DFT results

Compound  Symmetry  Case  Method  Shortest Ni–Ni bond length at peak stress among bonds present in the unstrained crystal [angstrom]  Length of the longest original Ni–Ni bond at the stress maximum [angstrom]  d_min(Ni–Ge) at peak stress (neighbor pairs of the unstrained lattice) [angstrom]  max. Ni-Ge interatomic distance at max. stress (zero-strain neighbor list) [angstrom]
nickel monogermanide (NiGe)  Pnma, No. 62  MnP structure with b < a < c, under uniaxial tensile stress in the [001] direction  r²SCAN  2.64  3.12  2.36  2.52